Simulation summary

When the gas-phase reaction ScCl3(NCMe) → ScCl3 + MeCN (NCMe: acetonitrile) is calculated with ωB97M-V//PBE0-D3(BJ) (remark: not checked against measurements), the bond dissociation enthalpy at 298 K is 130.6 kJ mol⁻¹, the ΔG (298 K, 1 bar) is 90 kJ mol⁻¹, the ΔG (500 K, 1 bar) is 61 kJ mol⁻¹ and the ΔG (700 K, 1 bar) is 31 kJ mol⁻¹.
We ran CCSD(T)//PBE0-D3(BJ) on the gas-phase reaction ZrF4(NH3) → ZrF4 + NH3 (remark: not checked against measurements) and found that its bond dissociation enthalpy at 298 K is 95.5 kJ mol⁻¹.
When the gas-phase reaction MgCpI → MgCp + I is calculated with PBE0-D3(BJ) (remark: not checked against measurements), the bond dissociation enthalpy at 298 K is 336.2 kJ mol⁻¹ and the entropy of reaction, ΔS<sub>rxn</sub> (T = 298 K, P = 1 bar) is 124 J/(mol K).
When the gas-phase reaction TaCl(NH2)4 → TaCl(NH2)3 + NH2 is calculated with PBE0-D3(BJ) (remark: not checked against measurements), the bond dissociation enthalpy at 298 K is 351.0 kJ mol⁻¹ and the entropy of reaction, ΔS<sub>rxn</sub> (T = 298 K, P = 1 bar) is 181 J/(mol K).
When the gas-phase reaction GeH3(vinyl) → GeH3 + vinyl is calculated with PBE0-D3(BJ) (remark: not checked against measurements), the bond dissociation enthalpy at 298 K is 347.0 kJ mol⁻¹ and the entropy of reaction, ΔS<sub>rxn</sub> (T = 298 K, P = 1 bar) is 164 J/(mol K).
We ran ωB97M(2)//PBE0-D3(BJ) on the gas-phase reaction MgCp2(OH2) → MgCp2 + H2O (remark: not checked against measurements) and found that its bond dissociation enthalpy at 298 K is 21.8 kJ mol⁻¹.
We ran ωB97M-V//PBE0-D3(BJ) on the gas-phase reaction SnH3Cl → SnH3 + Cl and found that its bond dissociation enthalpy at 298 K is 388.5 kJ mol⁻¹, its ΔG (298 K, 1 bar) is 350 kJ mol⁻¹, its ΔG (500 K, 1 bar) is 324 kJ mol⁻¹ and its ΔG (700 K, 1 bar) is 298 kJ mol⁻¹.
We ran ωB97M(2)//PBE0-D3(BJ) on the gas-phase reaction Sc(MeCp)3 → Sc(MeCp)2 + MeCp (remark: not checked against measurements) and found that its bond dissociation enthalpy at 298 K is 314.3 kJ mol⁻¹.
We ran ωB97M-V//PBE0-D3(BJ) on the gas-phase reaction LuCl3 → LuCl2 + Cl (remark: not checked against measurements) and found that its bond dissociation enthalpy at 298 K is 509.4 kJ mol⁻¹, its ΔG (298 K, 1 bar) is 469 kJ mol⁻¹, its ΔG (500 K, 1 bar) is 440 kJ mol⁻¹ and its ΔG (700 K, 1 bar) is 411 kJ mol⁻¹.
We ran ωB97M(2)//PBE0-D3(BJ) on the gas-phase reaction Ga(NMe2)(OH)2 → Ga(NMe2)(OH) + OH (remark: not checked against measurements) and found that its bond dissociation enthalpy at 298 K is 432.7 kJ mol⁻¹.
When the gas-phase reaction TiCp(NEt2)3 → TiCp(NEt2)2 + NEt2 is calculated with ωB97M-V//PBE0-D3(BJ) (remark: not checked against measurements), the bond dissociation enthalpy at 298 K is 246.7 kJ mol⁻¹, the ΔG (298 K, 1 bar) is 177 kJ mol⁻¹, the ΔG (500 K, 1 bar) is 131 kJ mol⁻¹ and the ΔG (700 K, 1 bar) is 87 kJ mol⁻¹.
We ran PBE0-D3(BJ) on the gas-phase reaction B(NMe2)(OiPr)2 → B(OiPr)2 + NMe2 (remark: not checked against measurements) and found that its bond dissociation enthalpy at 298 K is 454.0 kJ mol⁻¹ and its entropy of reaction, ΔS<sub>rxn</sub> (T = 298 K, P = 1 bar) is 208 J/(mol K).